Computed values

crystal  space group  system  method  remark  work function [eV]  expt.
CaIn<sub>2</sub>Ir<sub>4</sub>Sn<sub>4</sub>  I-42m  (001) surface, t<sub>film</sub> = 14.5 Å  r2SCAN+SOC  -  4.80  -
CaNi<sub>4</sub>Sn<sub>2</sub>  I4/mcm  (101) surface, t<sub>film</sub> = 10.9 Å  r2SCAN  -  3.96  -
B2 TiRu  -  (110) surface, t<sub>film</sub> = 10.8 Å  BLYP  -  4.12  -
Ta3MoGa2C2  P3m1  (11-20) surface, 6.2 Å film  vdW-DF3-opt1  -  4.09  -
Mn<sub>2</sub>Pt<sub>6</sub>Ni  Fmmm  (010) surface, t<sub>film</sub> = 11.3 Å  PBEsol  not the ground state  5.40  -
AuBa2N2(010) slab  C2/c  film thickness 6.4 Å  PBEsol  -  2.15  -
ScCuGa2  Cmcm  (010) surface, 9.6 Å film  PBEsol  -  3.73  -
Zr<sub>3</sub>Co<sub>2</sub>PtAl<sub>3</sub>  P-62m  (10-10) surface, t<sub>film</sub> = 18.0 Å  r2SCAN-L  -  3.74  -
TiPd2Sn  I4/mmm  (100) surface, 8.5 Å film  PBEsol  -  4.49  -
CaMgAuIn  -  film, in (110) orientation,, thickness: approx. 12 Å, indexing: ordered cell, substitution: Zn for outermost In  optB88-vdW  -  4.00  -
LaMnFeSi2  I-4m2  (100) surface, 7.9 Å film  WC  -  3.90  -
VWSn  I4/mmm  (101) surface, t<sub>film</sub> = 6.2 Å  r2SCAN+SOC  -  3.88  -
AlY  Pm-3m  (110) surface, t<sub>film</sub> = 15.1 Å  LDA  -  3.59  -
La<sub>6</sub>IrSn<sub>2</sub>  P-62m  (10-10) surface, t<sub>film</sub> = 7.3 Å  PBEsol  -  2.86  -
Ir  P6<sub>3</sub>/mmc  (0001) surface, t<sub>film</sub> = 6.6 Å  optPBE-vdW  -  5.87  Ir (fcc, Fm-3m): work function 5.27 eV (298 K)
Ir<sub>4</sub>Rh<sub>4</sub>Ni  -  film, in (110) orientation,, thickness: approx. 11 Å, indexing: ordered cell, substitution: Pd for outermost Ir  HISS  -  5.14  -
NbCrGaC  P6<sub>3</sub>mc  (11-20) surface, t<sub>film</sub> = 6.0 Å  PBEsol  -  3.80  -
MgTiAu<sub>4</sub>  Cmmm  (010) surface, t<sub>film</sub> = 17.2 Å  MS-PBEl  -  4.86  -
TaPt2  Immm  (010) surface, 9.8 Å film  r2SCAN+SOC  -  4.79  -
Mn<sub>3</sub>Co<sub>5</sub>Ni<sub>2</sub>  P4/mmm  (110) surface, t<sub>film</sub> = 3.4 Å  PBEsol  not the ground state  4.62  -
Ca<sub>2</sub>MgNi<sub>2</sub>  Immm  (100) surface, t<sub>film</sub> = 12.4 Å  HSE06  -  3.08  -
Zr<sub>2</sub>Fe<sub>3</sub>Si  P6<sub>3</sub>/mmc  (10-10) surface, t<sub>film</sub> = 4.3 Å  HSE06  doubtful  3.45  -
CoNiSn<sub>4</sub>  R-3m  (11-20) surface, t<sub>film</sub> = 6.5 Å  PBEsol  -  4.46  -
NiAu<sub>2</sub>In  -  film, in (100) orientation,, approximately 8 Å in thickness, {110}-oriented in the parent tetragonal frame, tin in place of the outermost indium  r2SCAN  -  4.74  -